Simulation summary

| Compound | Case | Theory | Remark | Result |
|---|---|---|---|---|
| slab of Si(111) whose top-layer atoms are each capped with one H | etch step (*Si)SiHCl2 + HCl(g) → *SiH + SiHCl3(g) (HCl breaking the last Si-Si back bond), 1.15 nm² cell | transition-state theory on HSE06-D3(BJ)//r²SCAN+rVV10 with a ωB97M-V cluster correction | r2SCAN+rVV10 missed its lab check on barriers | log10 of the reaction rate per free site in s⁻¹ from the gas phase at 1 Torr and 25 °C -23.9; log10 of the reaction rate per free site in s⁻¹ from the gas phase at 1 Torr and 250 °C -12.6; log10 of the reaction rate per free site in s⁻¹ from the gas phase at 1 Torr and 600 °C -6.4; log₁₀ of the surface reaction rate constant k (s⁻¹) from the adsorbed state at 25 °C -18.1; log₁₀ of the surface reaction rate constant k (s⁻¹) from the adsorbed state at 250 °C -5.6 |
| α-cristobalite SiO2(101) with 4.9 single silanols per nm² | reaction O-AlCl2* + H → O-AlCl* + HCl (ligand's removal by a hydrogen atom; following O-H* + AlCl3 → O-AlCl2* + HCl; the grafted Al is bonded to one O and one OH of the surface), 1.63 nm² cell | transition-state theory on RPBE//r²SCAN+rVV10 | not checked against measurements | log10 of the reaction rate per free site in s⁻¹ from the gas at 1 Torr and 100 °C -6.2; log10 of the reaction rate per free site in s⁻¹ from the gas at 1 Torr and 200 °C -3.8; log10 of the reaction rate per free site in s⁻¹ from the gas at 1 Torr and 300 °C -2.2; log10 of the reaction rate per free site in s⁻¹ from the gas at 1 Torr and 400 °C -1.1 |
| otherwise H-passivated Si(001)-2×1 surface | reaction Ge2H6(g) → Ge2H5* + H* (dissociative adsorption; Ge2H5 goes to the Ge atom and H to the Si atom) at the two atoms of one dimer (bare Si and bare Ge), 2.36 nm² cell | transition-state theory on rev-vdW-DF2//r²SCAN+rVV10 | r2SCAN+rVV10 missed its lab check on barriers | log10 of the reaction rate per free site in s⁻¹ from the gas at 1 Torr and 400 °C 2.4; log10 of the reaction rate per free site in s⁻¹ from the gas at 1 Torr and 600 °C 2.2; log10 of the reaction rate per free site in s⁻¹ from the gas at 1 Torr and 800 °C 2.2; log10 of the reaction rate per free site in s⁻¹ from the gas at 1 Torr and 1000 °C 2.1; log10 k (s⁻¹) for barrier crossing from the adsorbed state, 400 °C 10.2; log10 k (s⁻¹) for barrier crossing from the adsorbed state, 600 °C 10.7 |
| bare Ir(111) surface | etch step CCl4(g) → CCl (on 1 Ir) + Cl (on 1 Ir) + 2 Cl (each on 3 Ir) (CCl4 breaking its C-Cl bond), 1.02 nm² cell | transition-state theory on rev-vdW-DF2//r²SCAN+rVV10 | not checked against measurements; a structure isn't fully relaxed | log10 of the reaction rate per free site (s⁻¹) from the gas at 1 Torr and 600 °C 4.0; log10 k (k in s⁻¹) at 25 °C, starting from the adsorbed state 10.3; log10 k (k in s⁻¹) at 250 °C, starting from the adsorbed state 11.5; log10 k (k in s⁻¹) at 600 °C, starting from the adsorbed state 12.1 |